Ce2O2S in #164, +1% biaxial strain in the (0001) plane
functional: DFT-PBEsol
remark: doubtful: the average over energy may be far from the value at the Fermi level itself, and can even change the other way
spin polarisation near the Fermi level: 86.21 %

ReIr3 in #194
functional: DFT-PBEsol
elastic constant C44: 129.9 GPa
Poisson's ratio (Hill average): 0.302
longitudinal speed of sound in a polycrystal: 5.341 km/s
transverse speed of sound in a polycrystal: 2.844 km/s
elastic Debye temperature: 391.6 K

La4CuAg2In in R-3m
functional: PET-MAD-S 1.6 (machine-learned potential)
elastic constant C44: 12.68 GPa
Poisson's ratio (Hill average): 0.390
longitudinal speed of sound in a polycrystal: 3.086 km/s
transverse speed of sound in a polycrystal: 1.311 km/s
elastic Debye temperature: 146.8 K

Ca2PH in P4/nmm
functional: DFT-PBEsol
lowest optical phonon at the zone centre (negative if imaginary): 109.2 cm⁻¹
mean electronic relative permittivity: 8.421
long-wavelength refractive index (mean over directions): 2.902

K3MnO4 in #121
functional: DFT-PBEsol
largest spin moment on one atom: 1.592 μB

HfAgF6 in R-3
functional: DFT-PBEsol
remark: doubtful: it relaxed to a cell whose proportions differ from the given one's by over 8%
volume: 17.1 Å³ per atom

Hf4PdPtNi2Si4 in #6
functional: MACE-MPA-0 (machine-learned potential)
volume: 17.3 Å³ per atom

AgSbSeS in #160
functional: PET-OMAD-S (machine-learned potential)
lowest optical phonon at the zone centre (negative if imaginary): 69.24 cm⁻¹

Kr in #229, at 2 GPa
functional: HSE06+BSE
binding energy of the lowest direct exciton: 1.227 eV
energy of the lowest bright exciton: 7.607 eV
refractive index at 589 nm with excitons: 1.622
experiment: Kr (solid, Fm-3m) at ambient pressure: exciton binding energy = 1.5 eV (Frenkel exciton ground state), refractive index = 1.346 (at 546.1 nm, solid at the triple point)

ZrNi4Sb in #216
functional: DFT-HSE06
density of states within about 0.2 eV of the Fermi level: 0.116 states/eV per atom
spin polarisation near the Fermi level: -5.36 %
largest spin moment on one atom: 0.466 μB

BAlPSb in #24
functional: DFT-r2SCAN
hole mass (harmonic mean over directions): 0.254 m_e
energy relative to the P-4m2 order: -27.26 meV/atom

MgPbSnTe3 in #156
functional: MACE-MPA-0 (machine-learned potential)
bulk modulus: 40 GPa